Simulation summary

Task: estimate the DFT (r2SCAN) result for Co4SnGe (Pmc21) (remark: doubtful: it includes the strain energy of another functional's geometry).
Answer: ΔH_f 0.12 eV/atom

Q: What does AM05 give for LiIn7 (#225) (remark: doubtful: it includes the strain energy of another functional's geometry)?
A: The ΔH_f is -0.07 eV/atom.

Q: What does DFT (PBEsol) give for Hf7Ru (I4/mmm)?
A: The ΔH_f is -0.03 eV/atom.

Task: estimate the MACE-MPA-0 (machine-learned potential) result for AgNi2VS4 (#111).
Answer: ΔH_f -0.52 eV/atom

Task: estimate the PET-OMAD-S (machine-learned potential) result for KBaMo6Se6 (#174).
Answer: ΔH_f -0.80 eV/atom

Task: estimate the WC result for Sb2GaP2As (#44).
Answer: ΔH_f 0.23 eV/atom

Q: What does hybrid DFT (HSE06) give for PbZnSe2 (#123) (remark: doubtful: it includes the strain energy of another functional's geometry)?
A: The ΔH_f is -0.40 eV/atom.

Task: estimate the DFT (PBEsol) result for BaAgPSe4 (#82) (remark: doubtful: it relaxed to a cell whose proportions differ from the given one's by over 8%).
Answer: ΔH_f -0.60 eV/atom

Task: estimate the MS1 result for Ru2CoSn (#216) (remark: doubtful: it includes the strain energy of another functional's geometry).
Answer: ΔH_f 0.10 eV/atom

Q: What does TPSS give for Ti4PdPtNi2Si4 (#6) (remark: doubtful: it includes the strain energy of another functional's geometry)?
A: The ΔH_f is -0.70 eV/atom.

Q: What does OFR2 give for Al2Ge2O7 (P43212) (remark: doubtful: it includes the strain energy of another functional's geometry)?
A: The ΔH_f is -2.15 eV/atom.

Task: estimate the LAK result for PbGe4Se3Te2 (I4mm) (remark: doubtful: it includes the strain energy of another functional's geometry).
Answer: ΔH_f -0.09 eV/atom